DFT results

compound; system; functional; remark; result
amorphous HfO2 with 6.7 OH per 100 Å² of surface; "reaction O-H* + HfCpCl3 → O-Hf(C5H5)Cl2* + HCl (HfCpCl3 = trichloro(cyclopentadienyl)hafnium) at a full inhibitor layer of (dimethylamino)trimethylsilane (bound by SiMe3(NMe2) + H* → SiC3H9* + C2H7N; 2.5 per nm²), 1.19 nm² supercell, gas pressure 10 Pa"; transition-state theory on r²SCAN+rVV10; "not checked against measurements; from a constrained structure, not a true saddle; one patch of a glass that a learned potential made; with estimated vibrations"; "log₁₀ of the Arrhenius prefactor for the surface reaction starting from the adsorbed state, in s⁻¹, at 250 °C 11.1; log10(k/s⁻¹) from the adsorbed state at 250 °C -2.7"
SiOCH model surface of methylated a-SiO2 (2.8 Si-CH3/nm², 1.4 OH/nm²); "reaction O-H* + MoO2Cl2 → O-MoO2Cl* + HCl at a full inhibitor layer of butylphosphonic acid (bound by BuPO3H2 + OH* → PC4H10O3* + H2O; 0.7 per nm²), 1.45 nm² supercell, gas pressure 10 Pa"; transition-state theory on r²SCAN+rVV10; "not checked against measurements; an unconfirmed saddle; one patch of a glass that a learned potential made; the slab may have a lower form; with estimated vibrations"; "log₁₀ of the Arrhenius prefactor for the surface reaction starting from the adsorbed state, in s⁻¹, at 400 °C 13.2; log10(k/s⁻¹) from the adsorbed state at 400 °C 1.6"
Mo(110) with a (2×1) array of threefold-coordinated O adatoms at a coverage of 0.5 ML; "reaction BuSH → SBu* + H* (by S-H scission, with the H going to the surface's O; BuSH = butanethiol), 1.12 nm² supercell, gas pressure 10 Pa"; transition-state theory on r²SCAN+rVV10; this method missed its lab check on sticking probabilities; "log₁₀ of the Arrhenius prefactor for the surface reaction starting from the adsorbed state, in s⁻¹, at 250 °C 13.0; log10(k/s⁻¹) from the adsorbed state at 250 °C 11.0"
amorphous Al2O3 with 7.2 OH per 100 Å² of surface; reaction AlMe3 → AlMe2* + Me* (AlMe3 = trimethylaluminium), 1.11 nm² supercell, gas pressure 10 Pa; transition-state theory on r²SCAN+rVV10; "this method missed its lab check on sticking probabilities; includes a surface proton's move; one patch of a glass that a learned potential made; other bonds change too; the slab has a lower form; with estimated vibrations"; "log₁₀ of the Arrhenius prefactor for the surface reaction starting from the adsorbed state, in s⁻¹, at 250 °C 11.9; log10(k/s⁻¹) from the adsorbed state at 250 °C 6.3"
amorphous Si3N4 with surface densities of 4.3 NH2 and 4.3 NH per nm²; "reaction Mo(CO)6 → Mo(CO)5* + CO at a full inhibitor layer of benzotriazole (bound by benzotriazole + NH2* → C6H4N3* + NH3; 3.4 per nm²), 1.16 nm² supercell, gas pressure 10 Pa"; transition-state theory on r²SCAN+rVV10; "not checked against measurements; a higher saddle may lie on the way; from a constrained structure, not a true saddle; its edge-sharing tetrahedra may be unusually reactive; one patch of a glass that a learned potential made; the constraint may raise the top; the slab has a lower form; with estimated vibrations"; "log₁₀ of the Arrhenius prefactor for the surface reaction starting from the adsorbed state, in s⁻¹, at 250 °C 12.2; log10(k/s⁻¹) from the adsorbed state at 250 °C -19.1"
bare W(110) surface; "reaction Hf(OtBu)4 → Hf(OtBu)3* + OtBu* (Hf(OtBu)4 = tetrakis(tert-butoxo)hafnium) at a full inhibitor layer of acetylacetone (enol) (bound by Hacac → C5H7O2* + ½ H2; 2.7 per nm²), 1.48 nm² supercell, gas pressure 10 Pa"; transition-state theory on r²SCAN+rVV10; "not checked against measurements; from a constrained structure, not a true saddle; the inhibitors move aside, over an unknown barrier; with estimated vibrations"; "log₁₀ of the Arrhenius prefactor for the surface reaction starting from the adsorbed state, in s⁻¹, at 250 °C 9.8; log10(k/s⁻¹) from the adsorbed state at 250 °C -36.0"
bare Ru(0001) surface; "reaction [C6H5N]H* + Ta(NMe2)5 → [C6H5N]Ta(NMe2)4* + HNMe2 (Ta(NMe2)5 = pentakis(dimethylamido)tantalum) at a full inhibitor layer of aniline (bound by aniline → C6H6N* + ½ H2; 1.9 per nm²), less one molecule per cell,, 1.57 nm² supercell, gas pressure 10 Pa"; transition-state theory on r²SCAN+rVV10; "not checked against measurements; with estimated vibrations"; "log₁₀ of the Arrhenius prefactor for the surface reaction starting from the adsorbed state, in s⁻¹, at 250 °C 9.0; log10(k/s⁻¹) from the adsorbed state at 250 °C -0.7"
Cu2O(100) with 5.6 bridging OH per nm² (a model of copper's native oxide); reaction aniline → NHPh* + H* (by N-H scission), 1.43 nm² cell, gas at 10 Pa; transition-state theory on r²SCAN+rVV10; "this method missed its lab check on sticking probabilities; with estimated vibrations"; "log₁₀ of the Arrhenius prefactor for the surface reaction starting from the adsorbed state, in s⁻¹, at 250 °C 12.3; log10(k/s⁻¹) from the adsorbed state at 250 °C 6.2"